Simulation summary

r2SCAN+rVV10 gives AlN(10-10), with one F on each top Al and one H on each top N, after replacing 1.1 N per nm² by 3 F each (surface unit cell of 0.93 nm²) (remark: a rebuilt layer, which a real surface needn't reach) a vacuum potential energy step change from the unmodified surface, relative to the deep-slab potential of 0.35 eV.